According to r2SCAN with HSE06 band edges, Pd on a ZnO (0001) substrate (remark: this method failed its lab check) has a Schottky barrier to the conduction band of 0.59 eV and a Schottky barrier to the valence band of 1.91 eV. When Pd on ZnO is measured, the Schottky barrier for electrons is 0.68 eV (300 K, n-type). According to r2SCAN+rVV10 with HSE06 band edges, a Ti$_2$N (110) contact to Y$_2$GeO$_5$ (20$\bar{1}$) (remark: this method failed a lab check: a barrier's change between two metals on one substrate) has a Schottky barrier to the conduction band of 1.04 eV and a Schottky barrier to the valence band of 4.83 eV.